Computed values

At the r²SCAN level, MgNi₂ (space group P6₃/mmc, no. 194) shows a mean Bader charge (Mg) of 1.59 e and a mean Bader charge (Ni) of -0.79 e.

At the r²SCAN level, Sr₃RhGe₃ (space group Cmcm, no. 63) shows a mean Bader charge (Sr) of 1.31 e, a mean Bader charge (Rh) of -0.91 e and a mean Bader charge (Ge) of -1.01 e.

According to r²SCAN+rVV10, MgGaBr₃ (space group Pnma, no. 62) has a mean Bader charge (Mg) of 1.71 e, a mean Bader charge (Ga) of 0.67 e and a mean Bader charge (Br) of -0.79 e.

According to r²SCAN, Sc4SiCSb (space group Cmcm) has a mean Bader charge (Sc) of 1.56 e, a mean Bader charge (Si) of -2.13 e, a mean Bader charge (C) of -2.25 e and a mean Bader charge (Sb) of -1.88 e.

According to r²SCAN+U, CeFe₂GeO₆ (space group C2/m, no. 12) has a mean Bader charge (Ce) of 2.39 e, a mean Bader charge (Fe) of 1.42 e, a mean Bader charge (Ge) of 2.54 e and a mean Bader charge (O) of -1.29 e.

At the r²SCAN+rVV10 level, ordered In₀.₅Al₀.₅As (space group R3m, no. 160) shows a mean Bader charge (In) of 0.83 e, a mean Bader charge (Al) of 2.04 e and a mean Bader charge (As) of -1.44 e.

At the r²SCAN level, Ca₁₂Rh₅ (space group I4/m, no. 87) shows a mean Bader charge (Ca) of 1.17 e and a mean Bader charge (Rh) of -2.81 e.

According to r²SCAN+rVV10, RbSb₃Se₅ (space group P2₁/c, no. 14) has a mean Bader charge (Rb) of 0.82 e, a mean Bader charge (Sb) of 0.95 e and a mean Bader charge (Se) of -0.73 e.

At the r²SCAN level, Y2Pt3ZnAl4 (space group P-4m2) shows a mean Bader charge (Y) of 1.79 e, a mean Bader charge (Pt) of -3.24 e, a mean Bader charge (Zn) of -0.69 e and a mean Bader charge (Al) of 1.71 e.

At the r²SCAN+rVV10 level, NaTlSe (space group Pnma) shows a mean Bader charge (Na) of 0.84 e, a mean Bader charge (Tl) of 0.37 e and a mean Bader charge (Se) of -1.21 e.

According to r²SCAN, La₅Cu₂Au₃Al₁₅ (space group I4mm, no. 107) has a mean Bader charge (La) of 1.41 e, a mean Bader charge (Cu) of -2.21 e, a mean Bader charge (Au) of -3.09 e and a mean Bader charge (Al) of 0.44 e.

According to r²SCAN, La₂YGa₂ (space group P4/mbm, no. 127) has a mean Bader charge (La) of 1.14 e, a mean Bader charge (Y) of 0.94 e and a mean Bader charge (Ga) of -1.61 e.

According to r²SCAN+rVV10, Ba₃AsP (space group Cmmm, no. 65) has a mean Bader charge (Ba) of 1.27 e, a mean Bader charge (As) of -1.89 e and a mean Bader charge (P) of -1.91 e.

At the r²SCAN level, La₂ZrFe₉ (space group R3̄m, no. 166) shows a mean Bader charge (La) of 0.92 e, a mean Bader charge (Zr) of 1.55 e and a mean Bader charge (Fe) of -0.38 e.

At the r²SCAN level, Nb₂PdPt₉ (space group P4/mmm, no. 123) shows a mean Bader charge (Nb) of 1.74 e, a mean Bader charge (Pd) of 0.08 e and a mean Bader charge (Pt) of -0.40 e.

At the r²SCAN level, NbW3Fe8 (space group P3m1) shows a mean Bader charge (Nb) of 1.04 e, a mean Bader charge (W) of 0.12 e and a mean Bader charge (Fe) of -0.17 e.